Calculated properties

| formula | case | theory | remark | result |
|---|---|---|---|---|
| amorphous In-Ga-Zn-O (In:Ga:Zn = 2:1:3) | O atom (bonded to 3 In and 1 Zn; 1.81 Å from the defect) at interstitial H (charge -1; as a hydroxyl; nearest metals Zn at 2.3 Å, Zn at 2.4 Å, Zn at 2.5 Å, Zn at 2.6 Å and In at 2.8 Å) | r²SCAN | such values missed their lab check; a learned potential made the glass; metals trap two of the electrons, and in HSE06 such forms are almost never as stable as charge +1; includes a lasting rearrangement of the glass; the sign means little, as η is near 1 | ¹⁷O quadrupolar coupling constant C_Q -1.83 MHz; ηQ 0.93 |
| conversion of [Ca(SO4)(H2O)7] to [Ca(SO4)(OH)(H2O)5]⁻ in water by H⁺ dissociation coupled with H2O elimination | ligand, in any protonation state: sulfate | PBE0-D3(BJ)/SMD//B3LYP-D4 with 12 explicit outer waters | the same calculation in ωB97M-V/SMD missed its lab check; the method's mean absolute error on like measurements is 2.2 log units | dissociation constant (pKa, 25 °C) 11.7 |
| Cl_O defect in amorphous InGaZnO4 with a low mass density of 5.53 g cm⁻³ | - | HSE06 | a learned potential made the glass; not checked against measurements; a lower hop is often missed; one hop doesn't show how mobile it is; the sites that gave a value needn't be typical | standard deviation over sites of the lowest single-hop barrier for Cl migration, charge +1 0.45 eV |
| gas-phase formation of Ta(NH2)4Cl and HCl from Ta(NH2)3Cl2 and NH3 by protonolysis | - | ωB97X-D3(BJ) | - | internuclear separation of the reacting Ta–Cl bond in the first reactant 2.36 angstrom; Mayer bond order (MBO) of the reactive Ta–Cl bond in the first reactant 1.00; Hirshfeld atomic charge on tantalum in reactant 1 0.71 e; separation between the H and N atoms of the second reactant's reacting bond 1.01 angstrom; Mayer bond order of the reacting H-N bond in the second reactant 1.00 |
| distorted form of the adsorbate-free c-TaN(100) surface | surface Ta atom (bonded to 4 N, and to Cl of the adsorbate; 0.7 Å below the adsorbate-free surface's top heavy atom) beside reacted SiCl2 (split into ClSi (on N and Ta) and Cl (on Ta)), θ = 0.65 nm⁻² | r2SCAN on r2SCAN+rVV10 geometries | the thin slab distorts; the surface is metastable, as it has a lower form; includes a rearrangement of the slab; other products may be lower | ground-state Bader charge of Ta 1.57 e; q_Bader(Ta) with the core hole (hole charge included) 1.04 e |
| vacancy-compensated Mg-doped Hf0.75Zr0.25O2 (monoclinic, P21/c) with 6.25% Mg on cation sites and 3.12% vacancies on O sites | relaxed lattice parameters and positions (zero stress), one Hf23Zr7Mg2O62 SQS, no configurational averaging | r2SCAN+rVV10 | - | ρ 8.739 g cm⁻³; effective frequency of the polar phonons 347 1/cm |
| Mo(N(CH3)2)4 adsorbed on Mo(321) at a precoverage of 10.8 O per nm² | simulation cell of 1.67 nm² in the surface plane | optB88-vdW//rev-vdW-DF2 | the same calculation in rev-vdW-DF2 missed its lab check on clean surfaces; the layer rearranges into a higher form than its reference, and a lower one may exist | adsorption energy E_ads (negative = bound) -3.60 eV |
| amorphous In-Ga oxide (In:Ga = 1:2) | In atom (neighbours O at 2.13, 2.13, 2.14, 2.20, 2.21 and 2.31 Å; nearest metal Ga at 3.00 Å; 5.85 Å from the defect) at an O vacancy holding one H (charge 0; as H on metal; the missing O was bonded to 1 In and 2 Ga; nearest metals Ga at 1.8 Å, Ga at 1.9 Å, In at 2.5 Å, In at 3.3 Å and Ga at 3.4 Å) | r²SCAN | a learned potential made the glass; this form is never the stable one in HSE06 | atomic s spin population ρs in the PAW sphere 0.002 electrons; atomic p spin population (PAW sphere) 0.002 electrons; d spin density integrated over the atom's PAW sphere 0.001 electrons |
| bare Ta(110) | surface Ta atom (bonded to 10 Ta, and to O of the adsorbate; 0.1 Å above the adsorbate-free surface's top heavy atom; one of 4 alike) beside reacted O2 (split into 2 × O (on Ta)), coverage 0.81 per nm² | PBEsol ΔSCF on r2SCAN+rVV10 geometries | other products may be lower | Ta 4f7/2 binding energy (referenced to the Fermi level, calibrated to one measured line) 22.27 eV; Ta 4f7/2 core-level shift with respect to the substrate line 0.71 eV |
| GaMe3 adsorbed on α-quartz SiO2(0001) with 9.7 F per nm² | 0.70 intact molecules per nm² | r2SCAN+rVV10 | not checked against measurements | adsorption energy (negative if bound) -0.37 eV |
| rutile (TiO2) | V_O, charge 0, spin 1, about C1 symmetry, nucleus: O with 3 Ti at 1.87 to 2.00 Å, 9.32 Å from the atom with the most spin | r2SCAN on HSE06 geometries | the sign means little, as η is near 1 | ¹⁷O quadrupole coupling constant -1.21 MHz |
| Ge(111), with one H on each top Ge atom | band of the Ge-H stretch of GeH bonded to three Ge (the lower in wavenumber of 2 such; 2 modes per cell) at the reacting site after the step Ge-H* + SiMe3(NMe2) → Ge-SiMe3* + HNMe2, 1.2 nm² cell | r2SCAN+rVV10 | the product may have lower forms | intensity-weighted centroid of the harmonic frequencies 2028 1/cm; fundamental frequency in the Morse oscillator model 1945 1/cm; harmonic frequency of the deuterated isotopologue (D replacing H) 1443 1/cm |